DFT results

We ran r2SCAN+U on Fe$_{21}$Ti$_9$O$_{40}$ in P1 and found that its bulk modulus is 175 GPa. We ran r2SCAN on YZnGaO$_4$ in C2 and found that its density is 5.60 g/cm³, its energy above competing phases is 41 meV/atom and its cohesive energy is 5.42 eV/atom. When Fe$_2$SBr$_2$ in Ibam is calculated with r2SCAN+rVV10, the density is 4.12 g/cm³, the energy above competing phases is 20 meV/atom and the cohesive energy is 3.79 eV/atom. We ran r2SCAN on La$_2$YFe$_4$Rh$_2$Si$_6$ in I4/mmm and found that its largest atomic moment is 2.35 μB, its magnetisation is 0.00 T, its size of the spin polarisation at Fermi level is 0.00 % and its lead of parallel spins over the best other order is -28.6 meV per magnetic atom. When MgRu$_2$Se$_5$ in C2/m is calculated with r2SCAN+rVV10, the theoretical band gap is 0.3 eV. When SrTb$_2$Fe$_2$O$_7$ in P4$_2$/mnm is calculated with r2SCAN+U+rVV10, the density is 7.12 g/cm³ and the energy above competing phases is -9 meV/atom. When Cr$_4$CoAl$_2$B$_4$ in Immm is calculated with r2SCAN (remark: the magnetic order is undecided), the net moment is 0.0 μB/atom. We ran r2SCAN+rVV10 on AgHg$_2$GaTe$_4$ in I-42m and found that its net moment is 0.0 μB/atom. When La$_2$FeTe$_4$ in C2 is calculated with r2SCAN+rVV10, the net moment is 0.0 μB/atom. We ran r2SCAN+U on MnFeF5 in Pnma and found that its energy of formation is -2.8 eV/atom. When zircon-type scandium vanadate is calculated with r2SCAN, the density is 3.78 g/cm³ and the cohesive energy is 6.48 eV/atom. Measurements on it find a density of 3600 kg/m³. We ran r2SCAN on GdIn$_2$O$_4$ in R-3m and found that its density is 7.00 g/cm³, its energy above competing phases is 148 meV/atom, its cohesive energy is 5.17 eV/atom and its states at Fermi level is 0.12 per eV per atom. When calcium phosphide (Ca$_3$P$_2$) in R-3c is calculated with r2SCAN, the net moment is 0.0 μB/atom. When Y$_2$(BF$_4$)F$_5$ in P2$_1$/m is calculated with r2SCAN+rVV10, the volume is 12 Å³/atom. We ran r2SCAN+rVV10 on Sr$_2$SnC$_3$ in P-1 and found that its energy of formation is -0.4 eV/atom. When Y$_2$CoVN$_4$ in P2$_1$/m is calculated with r2SCAN, the largest atomic moment is 1.73 μB, the magnetisation is 0.00 T and the lead of parallel spins over the best other order is -5 meV per magnetic atom. When PaIr3B2 in P6/mmm is calculated with r2SCAN, the net moment is 0.0 μB/atom. We ran r2SCAN+rVV10 on a BiICl$_2$(011) slab in Cmcm (remark: perhaps lowered by a distortion) and found that its surface energy is 0.3 J/m2. When ScAg3Sb2 in Amm2 is calculated with r2SCAN+rVV10, the net moment is 0.0 μB/atom. We ran r2SCAN on Al$_2$SiO$_5$ in Cc and found that its net moment is 0.0 μB/atom. When TiCu$_3$Au$_2$ in C2/m is calculated with r2SCAN, the energy of formation is -0.2 eV/atom. When Gd$_4$PdO$_7$ in C2/m is calculated with r2SCAN, the density is 8.53 g/cm³, the energy above competing phases is 49 meV/atom and the cohesive energy is 6.50 eV/atom. When LiScMn$_3$Si$_8$B$_{48}$ in Pm is calculated with r2SCAN, the net moment is 0.2 μB/atom. We ran r2SCAN+U on YCu$_3$AlTc$_3$O$_{12}$ in R-3 and found that its magnetisation with spins free to turn is 0.14 T and its net moment per magnetic atom with spins free to turn is 0.41 μB.